First-principles data

HSE06 predicts that a two-dimensional crystal of nickel disulphide (P2_1/c) (4 layers) has a computed minimum direct energy gap of 1.942 eV.
SevenNet-0+D3(BJ) (machine-learned potential) gives Se substituting for C in Al4CO4 (Cmc21) (1 in 6) a substitution energy E_sub of 1.46 eV.
PBEsol gives CuZn2P2O8 (P-1) a hole eff. mass (directional harmonic avg.) of 2.788 m_e, a G_VRH of 42.46 GPa, a Young's modulus (Voigt–Reuss–Hill average) of 110.2 GPa, a maximum site-projected spin moment of 0.624 μB, a Poisson's ratio νH in the Hill approximation of 0.298 and an aggregate compressional wave velocity VP of 5.777 km/s.
SOGGA11 predicts that TaRuB (Pmma) has a near-Fermi-level density of states (DOS, window half-width ≈ 0.4 eV) of 0.506 states/eV per atom.
rigid-ion Morse (force field) predicts that a (100)-oriented surface of dilithium oxide (P4_2/mnm) (10.7 Å film) has an E_surf of 0.75 J m⁻².
r²SCAN gives a (001)-oriented surface of Y2Zr2N3 (C2/m) (11.1 Å film) a work function φ of 3.59 eV.
OFR2 gives Mo2Se3Te (C2/m) a hole eff. mass (directional harmonic avg.) of 1.338 m_e.
PBEsol predicts that a (100)-oriented surface of Ti2TaNbN4 (I4/mmm) (10.8 Å film) has a near-Fermi-level density of states (DOS, window half-width ≈ 0.2 eV) of 0.430 states/eV per atom.
SCAN+rVV10 predicts that Ga substituting for Zn in Zn4B6O13 (I-43m) (1 in 8) has a total magnetization of the cell of 1 μB and a maximum site-projected spin moment of 0.334 μB.
r²SCAN gives a Li atom occupying a Ni lattice site (Li_{Ni}) (site 4 of 4) in Fe4Pt3Ni7 (P4/mmm) (14.3% Li) a near-Fermi-level density of states (DOS, window half-width ≈ 0.4 eV) of 0.868 states/eV per atom, a degree of spin polarisation around EF of -59.32 %, a total magnetization of the cell of 16.8 μB and a maximum site-projected spin moment of 2.972 μB.
optPBE-vdW predicts that neutral antisite Ru on the Au sublattice (Ru_{Au}) in RuAuZn2 (P4/mmm) (32-atom cell, from the pure elements) (remark: doubtful: it includes the strain energy of another functional's geometry) has a formation enthalpy of 1.61 eV.
r²SCAN+SOC gives a (110)-oriented surface of CaNiGa2 (Cmcm) (3.7 Å film) a work function φ of 3.31 eV.
HSE06 gives a (010)-oriented surface of Y2FeNiGe4 (Amm2) (8.2 Å film) (remark: doubtful: it includes the strain energy of another functional's geometry) an E_surf of 1.35 J m⁻².
optB88-vdW predicts that a Re atom occupying a Si lattice site (Re_{Si}) in 1T-silicon ditelluride (P-3m1) (25% Re) has a near-Fermi-level density of states (DOS, window half-width ≈ 0.4 eV) of 0.693 states/eV per atom.
r²SCAN gives Sc15SnO24 (C2) a maximum site-projected spin moment of 0.220 μB.
r²SCAN+SOC predicts that Hf2CSe (P6_3/mmc) has a near-Fermi-level density of states (DOS, window half-width ≈ 0.4 eV) of 0.198 states/eV per atom.
PBEsol gives CuPtSb (F-43m) an elastic stiffness constant C44 of 11.05 GPa and a Poisson's ratio νH in the Hill approximation of 0.480.
r²SCAN+D3(BJ) predicts that Ga substituting for B in Mo5B2P (Fmmm) (1 in 8) has a near-Fermi-level density of states (DOS, window half-width ≈ 0.4 eV) of 0.618 states/eV per atom.
r²SCAN+rVV10 predicts that a neutral O self-interstitial (O_{i}) in TiMn2O6 (P-31m) (27-atom cell) (remark: not the ground state) has a total magnetization of the cell of 18 μB and a maximum site-projected spin moment of 2.573 μB.
HISS predicts that Hf2ZrCrN4 (Pmmm) has a volume of 11.1 Å^3/atom.
PBEsol gives a (10-10)-oriented surface of hafnium(III) nitride (P6_3/mmc) (8.1 Å film) an E_surf of 2.38 J m⁻².
HSE03 gives a (110)-oriented surface of Nb2MnPd (P4/mmm) (8.1 Å film) a near-Fermi-level density of states (DOS, window half-width ≈ 0.2 eV) of 0.564 states/eV per atom.
rev-vdW-DF2 predicts that a sheet of Hf2ZrS3Se3 (P31m) (2 layers) (remark: doubtful) has an EA of 5.26 eV.
HSE06 predicts that a neutral C vacancy in Zr4AlC2Sb (P-6m2) (32-atom cell, from the pure elements) (remark: doubtful: it includes the strain energy of another functional's geometry) has a formation enthalpy of 3.17 eV.
r²SCAN predicts that a (100) slab of Mg2Ru2Sn (about 10 Å thick (on the ordered crystal's own axes), with Zn for the outermost Mg) (remark: doubtful: the cells may be in different spin or electronic states, so their differences needn't come from the stated change) has a near-Fermi-level density of states (DOS, window half-width ≈ 0.2 eV) of 0.593 states/eV per atom.
r²SCAN+rVV10 gives an As atom occupying a Se lattice site (As_{Se}) in a sheet of ScSbSeTe2 (1 in 4) a substitution energy E_sub of 1.86 eV.
r²SCAN+rVV10 gives a neutral vacancy on the Si sublattice (V_{Si}) in BaAlSiF (P4/nmm) (32-atom cell) (remark: doubtful: the moment doesn't fit the electron count, so bands are partly filled on this k-mesh) a total magnetization of the cell of 0.889 μB and a maximum site-projected spin moment of 0.055 μB.
PBEsol predicts that a (100) slab of Pd8Ag (about 8 Å thick ({110} on the underlying cubic axes), with Co for the outermost Pd) has a work function φ of 4.32 eV.
MACE-MPA-0 (machine-learned potential) gives Sr2Cu (Pnma) (remark: without LO-TO splitting) a top zone-centre optical mode of 165 1/cm.
PBEsol predicts that a (001) film of PdAu2Cu2Zn2 (about 12 Å thick (on the ordered crystal's own axes), with Cd for the outermost Au) has a work function φ of 4.10 eV.
r²SCAN gives a Pb atom occupying an In lattice site (Pb_{In}) (next to 1 As and 3 Sb) in In3Ga2AsSb4 (P1) (1 in 9) an a of 4.446 Å, a b lattice parameter of 6.345 Å, a unit-cell parameter c of 11.85 Å, an avg. dopant–NN distance (4 neighbors) of 2.912 Å and a lattice volume change on a per-atom basis of 1.593 %.
LDA gives a (110)-oriented surface of V4MoIr5 (P4/mmm) (3.9 Å film) a work function φ of 4.49 eV.